DFT results

* MoNbSe6W (Cm), biaxially strained by -2% in the (010) plane: rVV10 average volume per atom 21.0 Å³/atom
* SSe3V2 (Pmm2): rVV10 average volume per atom 20.3 Å³/atom
* La4S4Se (C2/m): PET-MAD-S 1.6 (machine-learned potential) average volume per atom 29.9 Å³/atom
* BiLa2Te (Cmme), biaxially strained by +1.5% in the (001) plane: r²SCAN average volume per atom 36.3 Å³/atom
* CdClI (P-1), Cm order with 58% unlike pairs: rev-vdW-DF2 average volume per atom 31.6 Å³/atom
* In2PdRh (Fm-3m): r²SCAN average volume per atom 16.9 Å³/atom
* Fe2Ni (P-3m1): MACE-MPA-0 (machine-learned potential) average volume per atom 11.7 Å³/atom
* CuIrN4 (Cmmm): SevenNet-l3i5 (machine-learned potential) average volume per atom 10.5 Å³/atom